Calculations on Co substituting for Au (Co_Au) in A15 Ti3Au (12.5% Co substitution) with HSEsol yield a density of states within about 0.4 eV of the Fermi level of 0.707 states/eV per atom.